Calculations on Sr2SeCl2 (space group #164) with HSE06 yield a calculated bandgap of 4.53 eV.
Calculations on matlockite-type bismuth(III) oxyiodide with r2SCAN+D4 yield a calculated density of 7.83 g/cm^3 and an energy above the convex hull of competing phases of -35 meV atom⁻¹. In the lab, it shows a density of 7.922 g/cm³.
With r2SCAN, we obtain for chromous oxide (CrO) (space group #131) a mean atomic volume of 11.5 Å^3/atom.
Calculations on Ba2RhO4 (space group #139) with r2SCAN (remark: the magnetic order is undecided) yield a maximum on-site magnetic moment of 0.56 Bohr magnetons, a volume magnetization μ0M of 0.12 T, a magnitude of the spin polarisation of the Fermi-level density of states of 84 % and a min(E_non-FM) − EFM of 1 meV per magnetic atom.
Calculations on Zr2Te3Br (space group #11) with r2SCAN+rVV10 yield a net spin moment of 0.00 μB/atom.
Calculations on CsLiMn2As2 (space group #99) with r2SCAN+rVV10 yield a calculated density of 4.43 g/cm^3, an energy above the convex hull of competing phases of 35 meV atom⁻¹ and a cohesive energy of 3.22 eV per atom.
Calculations on cubic caesium lithium molybdate with r2SCAN0 yield a mean atomic volume of 21.0 Å^3/atom.
Calculations on V2TcSi (space group Ama2) with the RPA on formation and cohesion (on PBEsol's orbitals) yield a RPA formation energy of -0.57 eV per atom and a RPA cohesive energy of 5.88 eV per atom.
With r2SCAN+rVV10, we obtain for KTcF4 (space group #14) a maximum on-site magnetic moment of 2.24 Bohr magnetons, a volume magnetization μ0M of 0.00 T and a min(E_non-FM) − EFM of -27 meV per magnetic atom.
Calculations on GdPtCu4 (space group #216) with r2SCAN+rVV10 yield a net spin moment of 1.25 μB/atom.
With r2SCAN, we obtain for Sm2Mo2O7 (space group #227) a mean atomic volume of 12.8 Å^3/atom.
Calculations on Rb2TlPBr6 (space group #225) with HSE06 yield a calculated bandgap of 1.05 eV.
With r2SCAN+rVV10, we obtain for FeVO3 (space group #194) a calculated minimum direct band gap of 0.47 eV.
With PBE, we obtain for FePdCu (space group #44) a maximum on-site magnetic moment of 2.97 Bohr magnetons, a volume magnetization μ0M of 0.95 T, a magnitude of the spin polarisation of the Fermi-level density of states of 45 % and a min(E_non-FM) − EFM of 102 meV per magnetic atom.
Calculations on C3H6PN (space group #1) with r2SCAN+D4 yield a formation energy from the elements of -0.01 eV per atom.
With r2SCAN+rVV10, we obtain for TcOCl2·2H2O (space group #12) (remark: the magnetic order is undecided) a net spin moment of 0.05 μB/atom.
Calculations on NaAlGeO4 (space group Cmc21) with r2SCAN yield a formation energy from the elements of -2.28 eV per atom.
With r2SCAN+U, we obtain for KCrCl3 (space group Ibam) a calculated density of 2.67 g/cm^3 and an energy above the convex hull of competing phases of 10 meV atom⁻¹.
Calculations on Sr2Rh (space group #140) with r2SCAN yield a net spin moment of 0.00 μB/atom.
With r2SCAN, we obtain for SrReRhSi2 (space group #129) a mean atomic volume of 18.2 Å^3/atom.
With r2SCAN+U, we obtain for O3-sodium chromium oxide (space group #166) a FM stabilisation energy with both spin configurations on a common structure of -25.1 meV per magnetic atom, a change in ferromagnetic stabilization energy per 1% increase in volume of 2.45 meV per magnetic atom, an excess volume ΔV/V of the FM configuration over the antiparallel configuration of 0.70 %, a ratio of local moment magnitudes in the ferromagnetic state to those in the antiferromagnetic state of 1.01, a magnitude of the change in the energy difference between parallel and antiparallel spin configurations on 1% volume expansion of 2.45 meV per magnetic atom and a magnitude of the volume change needed to make the two magnetic orders degenerate of 7.8 %.
With r2SCAN+D4, we obtain for CSCl6 (space group #2) a calculated density of 2.10 g/cm^3 and an energy above the convex hull of competing phases of 70 meV atom⁻¹.
Calculations on AgAsO3 (space group C2/m) with r2SCAN yield a formation energy from the elements of -0.96 eV per atom.
Calculations on Sr2GeTcO6 (space group P4/mcc) with r2SCAN+rVV10 yield a maximum on-site magnetic moment of 1.49 Bohr magnetons, a volume magnetization μ0M of 0.00 T and a min(E_non-FM) − EFM of -206 meV per magnetic atom.